DFT results

GaAsP2 (space group Cm, #8)
functional: PBE+D3(BJ)
formation energy: -0.03 eV per atom

ordered Hf0.5Zr0.5C (space group Pmmn, #59), V_C (q = 0) center (next to 2 Hf and 4 Zr), 32-atom simulation cell
functional: DFT (PBE)
density of states within about 0.4 eV of the Fermi level: 0.203 states/eV per atom

ordered PbS0.2Se0.8 (space group I4/mmm, #139), (110) surface plane, t_film = 9.1 Å
functional: PET-OMat-S (machine-learned potential)
surface energy: 0.21 J/m²

SnSi5C6 (space group P31m, #157)
functional: SevenNet-l3i5 (machine-learned potential)
elastic constant C44: 101.8 GPa
Poisson's ratio (Hill average): 0.250
Vickers hardness (empirical estimate): 17.93 GPa
longitudinal speed of sound in a polycrystal: 9.350 km/s
transverse speed of sound in a polycrystal: 5.396 km/s
elastic Debye temperature: 796.3 K